formula & symmetry & case & theory & 50% thermal conductivity accumulation frequency [cm-1] & 90% thermal conductivity accumulation frequency [cm-1] \\
\hline
Hf3 O8 Zr1 & P1 & at 600 kelvin & r2SCAN & 69 & 357 \\
ilmenite-type CdGeO3 & - & at 600 kelvin & r2SCAN & 61 & 224 \\
ZnInGeAs3 & Cm & at 600 K & r2SCAN+rVV10 & 41 & 103 \\
Al2 O3 & C2/m & at 300 kelvin & r2SCAN & 117 & 214 \\
Na2 Se3 Zr1 & C2/m & at 300 kelvin & r2SCAN & 44 & 109 \\
CuGa2AsS2 & I-4m2 & at 300 K & r2SCAN & 40 & 98 \\
TbCl2F & C2/c & at 300 K & r2SCAN & 55 & 184 \\
trirutile-type NiSb2O6 & - & at 600 kelvin & r2SCAN+U & 94 & 216 \\
As3 Be2 P1 Sn2 & C2 & at 600 kelvin & r2SCAN & 47 & 91 \\
Cr1 Ge1 O6 Sb1 & P42nm & at 300 kelvin & r2SCAN+U & 97 & 221 \\
Ca3 S1 Se2 & P-3m1 & at 300 kelvin & r2SCAN+rVV10 & 80 & 157 \\
I1 Na1 O6 Sr2 & P21/c & at 300 kelvin & r2SCAN & 49 & 128 \\
WNi4 & I4/m & at 600 K & r2SCAN & 100 & 215 \\
Ca1 O3 Sn1 & Pnma & at 300 kelvin & r2SCAN & 77 & 270 \\
Mg1 Mo1 O6 Ra2 & Fm-3m & at 600 kelvin & r2SCAN & 60 & 287 \\
Ba1 O5 Tb2 Zn1 & Pnma & at 600 kelvin & r2SCAN & 50 & 181 \\
Cr1 Ga1 O8 Pt2 & Cmmm & at 300 kelvin & r2SCAN & 94 & 206 \\
Li2B2S5 & Cmcm & at 300 K & r2SCAN & 45 & 127 \\
LiNbO2 & R3m & at 600 K & r2SCAN & 146 & 314 \\
Al7 C3 N3 & P63mc & at 300 kelvin & r2SCAN & 157 & 341 \\
Cu1 In1 Se4 Si1 & I-4 & at 300 kelvin & r2SCAN+rVV10 & 31 & 54 \\
Al4 Mo1 & Cm & at 300 kelvin & r2SCAN & 73 & 198 \\
Ge1 Pd1 S1 & Pca21 & at 300 kelvin & r2SCAN & 63 & 113 \\
Ba3LaBiS6 & R-3c & at 300 K & r2SCAN+rVV10 & 35 & 112 \\
Co(VO)2(PO4)2·4H2O & P-1 & at 300 kelvin & r2SCAN+U & 77 & 326 \\
C1 Mn1 O3 & P2/c & at 300 kelvin & r2SCAN+U & 72 & 221 \\
As1 Mg1 P1 Sn1 & Cc & at 300 kelvin & r2SCAN+rVV10 & 39 & 93 \\
Cs2KCuF6 double perovskite & - & at 300 kelvin & r2SCAN & 42 & 103 \\
Al1 S3 Si1 & P-31m & at 300 kelvin & r2SCAN+rVV10 & 82 & 163 \\
Ge2 O6 Ti1 & C2/c & at 600 kelvin & r2SCAN & 92 & 467 \\
BaMgSe2 & Pnma & at 300 K & r2SCAN+rVV10 & 45 & 119 \\
OI-HfO2 & - & at 300 kelvin & r2SCAN & 71 & 181 \\